formula	space group	case	functional	result
MnPt3	#139	-	r²SCAN	modulus of the Mn atomic spin moment with SO coupling 4.02 μ_B
Nb3SiC	#63	-	r²SCAN	closest Nb–C contact distance 2.15 Å; closest Nb–Si contact distance 2.58 Å
NaMgFeF6	P321	-	HSE	calculated band gap Eg 5.22 eV
BaMn3(P2O7)2	#14	-	r2SCAN+U	electron effective mass m* 0.49 m₀
KNiRhS3	#11	-	r²SCAN	mh* (∥ b) 0.70 m₀; hole effective mass along [101] 4.3 m₀
CaTe2O5	#60	-	r²SCAN	r2SCAN gap without SOC 3.19 eV
BiAlRhO6	#163	-	r²SCAN	Drude plasma energy ħΩ_p 1.27 eV; root-mean-square Fermi velocity 1.64 ×10⁵ m/s; electrical resistivity times electron MFP 53.2 ×10⁻¹⁶ Ω m²; minimum unscreened plasma frequency 1.20 eV; ωp,max 1.41 eV; ρλ product along the best axis 42.6 ×10⁻¹⁶ Ω m²
Y7Ru2Bi2	#44	99Ru Mössbauer spectrum	r²SCAN	Ru Mössbauer isomer shift with respect to ruthenium metal 0.14 mm/s; Ru quadrupole coupling constant -0.47 mm/s; Ru-site Vzz -6.09 ×10²¹ V/m²; EFG asymmetry parameter η at the Ru site 0.63
KRhF4	C2/c	-	r²SCAN	K-site Vzz 0.84 ×10²¹ V/m²; EFG asymmetry parameter η at the K site 0.58; magnitude of CQ(K) 1.23 MHz; highest zero-field quadrupole resonance frequency of the K nuclei 0.648 MHz; Rh-site Vzz -10.3 ×10²¹ V/m²; EFG asymmetry parameter η at the Rh site 0.13
C28H22Cl2N2	P-1	-	r2SCAN+rVV10	average atomic basin volume of carbon from Bader analysis 10.5 Å^3; average atomic basin volume of hydrogen from Bader analysis 5.6 Å^3; average atomic basin volume of nitrogen from Bader analysis 13.4 Å^3; average atomic basin volume of chlorine from Bader analysis 37.2 Å^3
AlTa3N4	#221	-	r²SCAN	closest Al–N contact distance 2.18 Å; closest Ta–N contact distance 2.18 Å
LaCoIn2Te	#123	-	r2SCAN+rVV10	interband imaginary permittivity ε″ at 3 eV 23; interband imaginary permittivity ε″ at 5 eV 10
HgIn4As4Se	#160	-	r2SCAN+rVV10	average atomic basin volume of mercury from Bader analysis 27.8 Å^3; average atomic basin volume of indium from Bader analysis 23.4 Å^3; average atomic basin volume of arsenic from Bader analysis 32.5 Å^3; average atomic basin volume of selenium from Bader analysis 32.0 Å^3
K3Tl3OsO8	#12	-	r²SCAN	closest Os–O contact distance 1.88 Å; closest Tl–O contact distance 2.11 Å; closest K–O contact distance 2.64 Å
Sc3NiAl3Ge2	#189	-	r²SCAN	magnitude of CQ(Ni) 2.42 MHz; highest zero-field quadrupole resonance frequency of the Ni nuclei 1.21 MHz; Al-site Vzz -1.59 ×10²¹ V/m²; EFG asymmetry parameter η at the Al site 0.08; magnitude of CQ(Al) 5.63 MHz; highest zero-field quadrupole resonance frequency of the Al nuclei 1.69 MHz
AgVTeO5	#14	-	r²SCAN	per-atom electron population of the occupied Te(5p) states 1.8; normalized first moment of the occupied Te 5p projected density of states about the VBM -4.99 eV; per-atom electron population of the occupied O(2p) states 4.9; normalized first moment of the occupied O 2p projected density of states about the VBM -3.23 eV